Simulation summary

compound	system	functional	remark	result
bare C54-phase TiSi$_{2}$(001)	reaction Ru(tmm)(CO)3 → Ru(tmm)(CO)2* + CO* (Ru(tmm)(CO)3 = tricarbonyl(trimethylenemethane)ruthenium) at a full inhibitor layer of (dimethylamino)trimethylsilane (bound by SiMe3(NMe2) → SiC3H9* + C2H6N*; 1.3 per nm²), cell footprint 1.57 nm², gas pressure set to 10 Pa	transition-state theory on optB88-vdW//r2SCAN+rVV10	not checked against measurements; from a constrained structure, not a true saddle; the inhibitors move aside, over an unknown barrier; the slab has a lower form; with estimated vibrations	log10 of the backward rate constant (s⁻¹) at 250 °C 11.4; log10(r$_{fwd}$ / s⁻¹) per site at 250 °C, reverse reaction neglected 4.2
NH$_{2}$/NH$_{3}$-terminated AlN(0001), with NH$_{2}$ on 3/4 and NH$_{3}$ on 1/4 of the topmost Al atoms	reaction N-H* + HfCpCl3 → N-Hf(C5H5)Cl2* + HCl (HfCpCl3 = trichloro(cyclopentadienyl)hafnium), cell footprint 1.00 nm², gas pressure set to 10 Pa	transition-state theory on ωB97M-V//r2SCAN+rVV10	r2SCAN+rVV10 missed its lab check on sticking probabilities; the adsorbed by-product has given its proton to another atom; the polar slab has an unscreened field	log10 of the backward rate constant (s⁻¹) at 250 °C 9.3
bare TiN(100)	reaction MoCl5 → MoCl4* + Cl* at a full inhibitor layer of butylphosphonic acid (bound by BuPO3H2 → PC4H10O3* + ½ H2; 5.6 per nm²), less one molecule per cell,, 1.78 nm² cell, gas at 10 Pa	transition-state theory on rev-vdW-DF2//r2SCAN+rVV10	not checked against measurements; a product has no bond to the surface, and might desorb; an unconfirmed saddle; each molecule is taken to wait as the bound ion; with estimated vibrations	log10 of the backward rate constant (s⁻¹) at 400 °C 5.0
amorphous SiO2 with 4.1 OH per nm²	reaction [C4H9O3P]H* + Hf(NMe2)4 → [C4H9O3P]Hf(NMe2)3* + HNMe2 (Hf(NMe2)4 = tetrakis(dimethylamido)hafnium) at a full inhibitor layer of butylphosphonic acid (bound by BuPO3H2 + OH* → PC4H10O3* + H2O; 3.4 per nm²), 1.45 nm² cell, gas at 10 Pa	transition-state theory on optB88-vdW//r2SCAN+rVV10	not checked against measurements; a chelated product may be lower; from a constrained structure, not a true saddle; one patch of a glass that a learned potential made; the slab has a lower form; the top may be a constrained point on the way into the layer; with estimated vibrations	log10 of the backward rate constant (s⁻¹) at 250 °C -5.7
amorphous Al$_{2}$O$_{3}$ surface with an OH density of 7.2 nm⁻²	reaction O-H* + PCl3 → O-PCl2* + HCl, cell footprint 1.11 nm², gas pressure set to 10 Pa	transition-state theory on r2SCAN+rVV10	this method missed its lab check on sticking probabilities; a lower path may exist; one patch of a glass that a learned potential made; other bonds change too; the slab has a lower form	log10 of the backward rate constant (s⁻¹) at 250 °C -6.0; log10 γ (γ = reaction probability per collision) at 250 °C -6.5
clean Ru(0001) surface	reaction RuO4 → RuO3* + O* at a full inhibitor layer of methanethiol (bound by MeSH → CH3S* + ½ H2; 6.3 per nm²), cell footprint 1.57 nm², gas pressure set to 10 Pa	transition-state theory on r2SCAN+rVV10	not checked against measurements; an unconfirmed saddle; other bonds change too; the inhibitors move aside, over an unknown barrier; with estimated vibrations	log10 of the backward rate constant (s⁻¹) at 250 °C 7.2; log10 γ (γ = reaction probability per collision) at 250 °C 0.0
clean Mo(110) surface	reaction C6H17N2Si* + H2O → SiMe2(NMe2)2 + OH* at a full inhibitor layer of bis(dimethylamino)dimethylsilane (bound by SiMe2(NMe2)2 → SiC6H17N2* + ½ H2; 2.0 per nm²), cell footprint 1.54 nm², gas pressure set to 10 Pa	transition-state theory on optB88-vdW//r2SCAN+rVV10	r2SCAN+rVV10 missed its lab check on layers' densities and losses; other bonds change too	log10 of the backward rate constant (s⁻¹) at 250 °C 1.0; Arrhenius-form activation energy for release of the gaseous product from the surface at 250 °C 0.96 eV; log10 of the desorption rate constant of the gaseous product in s⁻¹ at 250 °C 11.9
bare W(110)	reaction [C4H3N]H* + MoCl5 → [C4H3N]MoCl4* + HCl at a full inhibitor layer of pyrrole (bound by pyrrole → C4H4N* + ½ H2; 4.7 per nm²), 1.48 nm² cell, gas at 10 Pa	transition-state theory on rev-vdW-DF2//r2SCAN+rVV10	not checked against measurements; each molecule is taken to wait as the bound ion; from a constrained structure, not a true saddle; with estimated vibrations	log10 of the backward rate constant (s⁻¹) at 400 °C 9.4; log10 γ (γ = reaction probability per collision) at 400 °C -2.3